crystal	symmetry	system	theory	remark	result
CdF2 (111)	-	reaction Cd(NMe2)2* → Cd vacancy + Cd(NMe2)2(g) at a top Cd atom (originally bonded to 7 F), in-plane supercell area: 1.50 nm2	RPBE//r²SCAN+rVV10	not checked against measurements; a state may be metastable	desorption energy of the etch product 0.80 eV
baddeleyite-type HfO2	-	vacancy-W pair (Va_O–W_Hf), charge +1, spin 1/2, on the O site with 4 Hf at a mean 2.20 Å, about C1 symmetry, nucleus: O with 1 W at 1.94 Å and 2 Hf at 2.13 to 2.16 Å, 1.94 Å from the atom with the most spin	DD-PBE0 on HSE06 geometries	-	isotropic ¹⁷O hyperfine coupling a 1.63 MHz; axial ¹⁷O hyperfine coupling b (A∥ = a + 2b) -7.63 MHz; net spin on the atom (in its Voronoi cell) 0.053 electrons
a-Al2SiO5	-	reaction Al-O + HBr → Al-Br + H-O of one molecule with one Al-O bond, lowest among the bonds of this kind examined	r²SCAN on r²SCAN+rVV10 geometries	barely checked against measurements; a learned potential made the glass; probably about 0.2 eV too low, to judge by coupled cluster on molecules; the search is unsure in glasses with a metal; the molecule may have easier ways to react	transition-state energy (relative to the free gas and the empty glass) 0.17 eV
β-Ga2O3	-	Ti-F pair (Ti_Ga–F_O), charge +1, spin 1/2, on the O site with 3 Ga at a mean 1.91 Å and the Ga site with 6 O at a mean 2.00 Å, about C1 symmetry, nucleus: Ga with 5 O at 1.91 to 2.00 Å, 3.25 Å from the atom with the most spin	DD-PBE0 on HSE06 geometries	-	quadrupole coupling eQVzz/h of ⁶⁹Ga 29.5 MHz; net spin on the atom (in its Voronoi cell) 0.002 electrons
amorphous gallium-zinc oxide (1:1 Ga:Zn)	-	O atom (neighbours Ga at 1.85 Å (which has 4 O), Ga at 1.90 Å (4 O), Ga at 1.93 Å (3 O); 3.18 Å from the defect) at an O vacancy holding one H (charge 0; as H on metal; the missing O was bonded to 1 Ga and 3 Zn; nearest metals Zn at 1.8 Å, Zn at 1.9 Å, Ga at 1.9 Å, Ga at 2.9 Å and Zn at 3.0 Å)	r2SCAN meta-GGA	a learned potential made the glass; it may ionize in a larger cell; this form is never the stable one in HSE06	net s spin on the atom (in its PAW sphere) 0.012 electrons; net p spin on the atom (in its PAW sphere) 0.037 electrons
amorphous In-Zn oxide (In:Zn = 1:2)	-	Zn atom (bonded to 4 O at 1.90 to 2.14 Å), defect-free, quenched sample 5	HSE06 on r²SCAN geometries	such values missed their lab check; a learned potential made the glass	quadrupole coupling C_Q of ⁶⁷Zn 26.3 MHz
amorphous SiO2 with 4.1 OH per nm²	-	reaction O-H* + O-Ga(OH)2* → (O)2Ga(OH)* + H2O (condensation; following O-H* + GaMe3 → O-GaMe2* + CH4 and then O-GaMe2* + H2O → O-GaMe(OH)* + CH4 and then O-GaMe(OH)* + H2O → O-Ga(OH)2* + CH4; the grafted Ga is bonded to one O and one OH of the surface), 1.45 nm² cell	r²SCAN+rVV10	one patch of a glass that a learned potential made	calculated gap of the thin slab with its surface states (before the step) 5.90 eV; calculated gap of the thin slab with its surface states (at the transition state) 6.13 eV; calculated gap of the thin slab with its surface states (after the step, with any gaseous product gone) 5.83 eV
Ta2N	P-31m	He interstitial (He_i), in a 1 bar helium atmosphere, barring compound formation	RPBE on rescaled r²SCAN geometries	not checked against measurements	log10 of the solubility in He atoms per host atom (100 °C) -73.2; log10 of the solubility in He atoms per host atom (400 °C) -43.3; log10 of the solubility in He atoms per host atom (800 °C) -29.4
reaction HCOOH* → HCO* + OH* on Rh(211) precovered with 1.7 (Cp) per nm²	-	periodic surface cell of 1.78 square nanometres	RPBE//rev-vdW-DF2	the search may have missed a lower arrangement of the layer	activation barrier from the adsorbed reactant 0.73 eV; reverse activation barrier from the separately adsorbed products 1.29 eV
reaction Ir(cod)(Cp)* → Ir(cyclo[CCH2CH2CHCHCH2CH2CH])(Cp)* + H* on Ir(111) precovered with 1.2 (Cp) per nm²	-	1.61 nm² cell, cod: 1,5-cyclooctadiene	optB88-vdW//rev-vdW-DF2	the same calculation in rev-vdW-DF2 missed its lab check on clean surfaces' barriers	activation barrier from the adsorbed reactant 0.81 eV
clean GaN(10-10)	-	O atom (bonded to C; O-C 1.17 Å; one of 3 alike) of intact adsorbed W(CO)6, surface coverage 1.01 nm⁻²	r²SCAN ΔSCF on r²SCAN+rVV10 geometries	its lab check passed, but had no case like this; at best metastable, as a reacted form is lower	core-level O 1s binding energy (from the vacuum level of the adsorbate-free surface, calibrated to one measured line) 538.50 eV
bare α-Al2O3 (0001) substrate	-	Cl atom (bonded to Nb; Cl-Nb 2.37 Å) of intact adsorbed NbCl5, surface coverage 0.73 nm⁻²	HSE06 ΔSCF on r²SCAN+rVV10 geometries	not checked against measurements; at best metastable, as a reacted form is lower; less sure, as electrons probably drifted into a level that the hole pulls down	core-level Cl 2p3/2 binding-energy shift (relative to Cl bonded to Nb in gaseous NbCl5, a mean over 5 such atoms) -2.46 eV
Mo	Im-3m	Al_Mo + B_i defect complex, 108-site supercell, pair separation 4.77 Å, 1 common host neighbor, B coordinated by 6 Mo	RPBE on rescaled r²SCAN geometries	not checked against measurements; too high if a lone guest has a lower form; the interaction reaches far, so further shells and periodic images may matter	binding energy (positive if they attract) 0.324 eV
aqueous dissociation ([Zn(C3H4N2)2(H2O)4]^2+ = [Zn(C3H4N2)2(OH)(H2O)2]^+ + H2O + H^+)	-	ligand, in any protonation state: pyrazole	r²SCAN-D4/SMD//B3LYP-D4 with no outer waters and a literature proton hydration energy	the same calculation in ωB97M-V/SMD missed its lab check; the method's mean absolute error on like measurements is 4.0 log units	pKa at 25 °C 8.1
zinc-blende GaP	F-43m	Ta at the Ga position (Ta_Ga), net spin moment: 0 μB for charge +2, 1 μB for charge +1	r2SCAN meta-GGA	such values missed their lab check	relaxation energy (charge +2, from the geometry of charge +1) 0.11 eV; Huang Rhys factor (charge +2, from the geometry of charge +1) 4.2; effective phonon energy (charge +2, along the +2/+1 configuration coordinate) 24 meV; relaxation energy (charge +1, from the geometry of charge +2) 0.12 eV; Huang Rhys factor (charge +1, from the geometry of charge +2) 4.2; effective phonon energy (charge +1, along the +2/+1 configuration coordinate) 25 meV
clean InP(111)A-2×2	-	reaction H2O(g) → OH* + H* (dissociative adsorption; OH goes to the In atom and H to the P atom) at two bonded surface atoms (bare In and bare P), 1.80 nm² cell	ωB97M-V//r²SCAN+rVV10	r2SCAN+rVV10 missed its lab check on barriers	activation barrier (from the adsorbed state) 1.30 eV; transition-state energy (relative to the separated reactants) 0.77 eV; reverse barrier 1.07 eV
wz-AlN:Be,Sn with 4.17% Be and 4.17% Sn as percentages of all cation sites	-	unstressed, one Al44Be2Sn2N48 SQS, uniform polarity inversion across the flat-layer hexagonal state	r²SCAN+rVV10	this method missed its lab check; real films switch at far lower fields	intrinsic coercive field from the path's steepest slope (forward) 30.5 MV/cm; intrinsic coercive field from the path's steepest slope (backward) 31.1 MV/cm
reaction Ru(C2H5)Cp(CO)2* → RuCp(CO)2* + C2H5* on Ru(10-15) precovered with 8.9 CO per nm²	-	periodic surface cell of 1.69 square nanometres	harmonic transition-state theory on optB88-vdW//rev-vdW-DF2	the same calculation in rev-vdW-DF2 missed its lab check on clean surfaces' barriers; the barrier may be far too high, as the path may not begin at the reactant's lowest pose; may be too fast, as any rise to the separated fragments isn't counted	log10 of the forward rate constant in s⁻¹ (200 °C) 5.2; log10 of the forward rate constant in s⁻¹ (300 °C) 6.8; log10 of the forward rate constant in s⁻¹ (400 °C) 7.9
InGaZnO4	P2/m	Sn-Li pair (Sn_Ga–Li_Zn), ordered cation arrangement, net magnetization 1 μB (q = +1), 0 μB (q = 0)	HSE06 hybrid DFT	-	transition level above valence band (+1/0) 0.22 eV; transition level below conduction band (+1/0) 2.80 eV
[VOF(OH)(H2O)3] (solvent: water)	-	distorted octahedral, S = 1/2	ωB97M-V/SMD//B3LYP-D4 with no outer waters	-	intrinsic atomic orbital charge on V 1.45 e; intrinsic atomic orbital charge on the F ligand -0.68 e; mean intrinsic atomic orbital charge per water ligand 0.14 e; intrinsic atomic orbital charge on the hydroxide ligand -0.58 e; intrinsic atomic orbital charge on the oxo ligand -0.61 e; intrinsic atomic orbital charge on the most positive H 0.440 e
fluorinated wurtzite ZnO(10-10), with 11.9 F per nm²	-	band of the antisymmetric Zn-F stretch of F bonded to two Zn (mixed with the antisymmetric Zn-O stretch of O bonded to four Zn; antisymmetric Zn-F stretch of F bonded to three Zn; 9 modes per cell), slab model with a cell area of 1.3 nm²	r²SCAN+rVV10	not checked against measurements	infrared intensity (per cell, field normal to the surface) 4.7 km/mol
NiSi	Pnma	I trapped at a vacancy of Si, I next to 6 Ni and 3 Si	r2SCAN meta-GGA	-	Bader charge of I -0.01 e; Bader volume of I 19.2 Å³
bulk MnCl2	R-3m	etch reaction MnCl2(s) + 2 CH3OH(g) → Mn(OCH3)2(g) + 2 HCl(g)	ωB97M-V//r²SCAN+rVV10	only r2SCAN+rVV10 has a lab check's verdict	overall reaction energy per atom removed 4.39 eV
bare monoclinic ZrO2(-111)	-	Cl atom (in CH3Cl2Si; bonded to Si, and to Zr of the surface; one of 2 alike) of reacted SiMeCl3 (split into CH3Cl2Si (on O and Zr) and Cl (on Zr)), coverage 0.75 per nm²	PBEsol ΔSCF on r²SCAN+rVV10 geometries	not checked against measurements; other products may be lower	core-level Cl 2p3/2 binding-energy shift (relative to Cl bonded to Si in gaseous SiMeCl3) -0.93 eV
gaseous FeBr(CO)3	-	name: bromotricarbonyliron	binary-encounter-Bethe (BEB) theory on G0W0 levels//ωB97X-D3(BJ)	not checked against measurements; a ground state's spin is unsure	electron-impact ionization rate coefficient (Maxwellian electrons, kT = 2 eV) 5.5e-16 m³/s; electron-impact ionization rate coefficient (Maxwellian electrons, kT = 3 eV) 3.7e-15 m³/s; electron-impact ionization rate coefficient (Maxwellian electrons, kT = 5 eV) 2.1e-14 m³/s; electron-impact ionization rate coefficient (Maxwellian electrons, kT = 10 eV) 1.1e-13 m³/s
protonolysis reaction HfI4(g) + CH3CH2OH(g) → Hf(CH3CH2O)I3(g) + HI(g)	-	-	ωB97X-D3(BJ)	-	Hf-I distance (reacting bond in the first reactant) 2.64 Å; Hf-I Mayer bond order (reacting bond in the first reactant) 1.26; Hirshfeld charge on the Hf in the first reactant 0.39 e; H-O distance (reacting bond in the second reactant) 0.96 Å; H-O Mayer bond order (reacting bond in the second reactant) 0.98
Mo3Si	Pm-3n	Ca at the Mo position (Ca_Mo), chemical potentials bounded by the elemental phases or spontaneous vacancy formation, competing compounds not considered	PBEsol on r²SCAN geometries	not checked against measurements	solution energy (Mo-rich, Ca from bulk Ca) 2.70 eV; solution energy (Si-rich, Ca from bulk Ca) 2.21 eV
ordered Hf0.5Zr0.5O2	Pc	Ga-F pair (Ga_Hf–F_O), polar orthorhombic phase, Hf and Zr in alternate (001) planes, charge +1, spin 1/2, on the O site with 2 Hf and 1 Zr at a mean 2.11 Å, about C1 symmetry, nucleus: F with 1 Hf at 2.08 Å and 1 Zr at 2.21 Å, part of the defect, 2.66 Å from the atom with the most spin	r²SCAN on HSE06 geometries	a lower, rearranged state exists; in a test radical the isotropic part was over 25% off the all-electron value	isotropic ¹⁹F hyperfine coupling a -2.32 MHz; axial ¹⁹F hyperfine coupling b (A∥ = a + 2b) 11.8 MHz
Cl solute at the bcc W Σ17(530)[001] STGB	-	substituted for W, areal solute concentration 3.42 atoms/nm²	r²SCAN + Landauer transport	this method missed its lab check on pure metals' clean boundaries; the solute changed the boundary's structure; may not be converged	specific resistance added to the clean boundary's 0.31 fΩ m²; specific resistance 1.86 fΩ m²; mean electron reflection probability 60.9 %; Landauer conductance per area 0.3279 ×10¹⁵ S/m²
CuCl(110)	-	reaction Cu* + Cl* + Hacac(g) → Cu vacancy + Cu(acac)(g) + HCl(g) at a top Cu atom (originally bonded to 3 Cl), 1.60 nm² cell	RPBE//r²SCAN+rVV10	r2SCAN+rVV10 missed its lab check on which materials etch; the whole slab distorted, so it may not be the real surface	overall reaction energy per atom removed 1.92 eV
h-BN monolayer (free-standing) with a four-atom hole from one N and its three neighbours, 6 rim atoms swapped for O, plus one Cl atom	-	-	rev-vdW-DF2 on r²SCAN+rVV10 geometries	r2SCAN+rVV10 missed the one such barrier measured; partly strain, at r2SCAN+rVV10's lattice constant	energy relative to the free atom (at the transition state for passing through) 0.82 eV; energy relative to ½ Cl2 (at the transition state for passing through) 2.23 eV; energy relative to an adatom on the pristine sheet (at the transition state for passing through) 1.56 eV
CuAl2	I4/mcm	isolated 1.12 nm thick (101) slab, 18 atomic layers thick, terminated on each side by Al 0.34 Å above the next Cu plane before relaxation, ordered top-side O adsorption at 4.3×10¹⁴ atoms/cm², [1-1-1] transport at 300 K, resolved by projection onto atom-centered spheres	r2SCAN meta-GGA	-	share of the ballistic conductance (layer 6 from the top, Al) 3.7 %; share of the ballistic conductance (layer 7 from the top, Al) 3.6 %; share of the ballistic conductance (layer 8 from the top, Cu) 9.2 %; share of the ballistic conductance (layer 9 from the top, Al) 4.3 %; share of the ballistic conductance (layer 10 from the top, Al) 4.1 %; share of the ballistic conductance (layer 11 from the top, Cu) 9.7 %